First-principles data

| Formula | Space group | Case | Theory | γ_surf [J/m^2] |
|---|---|---|---|---|
| monoclinic CuScTe₂ (001) surface | #12 | - | r2SCAN+rVV10 | 0.32 |
| cubic ScNi₂ (211) surface | #227 | ISPIN = 1 | DFT (r2SCAN) | 2.10 |
| orthorhombic Y₂Ni₉Ga (201) surface | #65 | - | DFT (r2SCAN) | 2.09 |
| Sc3MgAg4 | R-3m | (11-20) surface | DFT (r2SCAN) | 1.19 |
| Sr5Si3 | I4/mcm | (001) surface | DFT (r2SCAN) | 0.76 |
| cubic Pd₂ZrGa (110) surface | #225 | - | DFT (r2SCAN) | 1.44 |
| orthorhombic Ta₄Ga₂N (120) surface | #55 | - | DFT (r2SCAN) | 2.44 |
| cubic V₂Ni₂₁B₆ (111) surface | #225 | ISPIN = 1 | DFT (r2SCAN) | 2.38 |